r²SCAN gives Zr diffusing by the vacancy mechanism in cubic CHf (space group #225) (replacing hafnium, with a hafnium-site vacancy as its partner) a QTAIM charge of Zr in the ground-state configuration of 1.87 e, a m_Zr, lowest-energy state of 0 Bohr magnetons, a relaxation volume Ω$_{rel}$ of the lowest-energy state of 3.0 Å3 and a minimum Zr-C distance in the ground state of 2.20 Å. r²SCAN predicts that Zr diffusing by the vacancy mechanism in cubic AlOs (space group #221) (replacing aluminum, with an aluminum-site vacancy as its partner) has a net Bader charge of the Zr atom in the transition state of 1.66 e, a Zr magnetic moment at the saddle point of 0 Bohr magnetons, a V$_{rel}$ (saddle point) of 10.1 Å3, a shortest Zr–Os separation in the transition-state geometry of 2.67 Å and a shortest Zr–Al separation in the transition-state geometry of 2.99 Å. r²SCAN gives Zr on Hf's site in HfB2 (space group P6/mmm) a partial charge on zirconium from Bader analysis of 1.64 e, a local magnetic moment on Zr of 0 Bohr magnetons, a V$_{rel}$ of 1.2 Å3, a d$_{min}$(Zr-B) of 2.52 Å and a d$_{min}$(Zr-Hf) of 3.14 Å. r²SCAN on r²SCAN+rVV10 geometries predicts that a surface Zr atom (bonded to 7 O, and to S of the adsorbate; 1.5 Å below the adsorbate-free surface's top heavy atom) beside reacted MeSH (split into CH3S (on Zr) and H (on O)) on bare monoclinic ZrO2(-111) (coverage 0.75 per nm²) (remark: other products may be lower) has a ground-state Bader charge of Zr of 2.64 e and a q$_{Bader}$(Zr) with the core hole (hole charge included) of 2.65 e. r²SCAN gives a Zr atom (bonded to 7 O at 2.05 to 2.67 Å; 1.9 Å from the defect's centre; 3.5 Å into the amorphous ZrO2 from the electrode's outer plane) at an O vacancy (3.9 Å into the amorphous ZrO2 from the electrode's outer plane) in a stack of a-ZrO$_{2}$ between two TiN(001) contacts (5.2 extra O/nm²) (remark: one small model of the interface; includes a wider rearrangement of the stack; atoms move off their sites; the defect has rebonded away from its first site) a ground-state Bader charge of Zr of 2.67 e.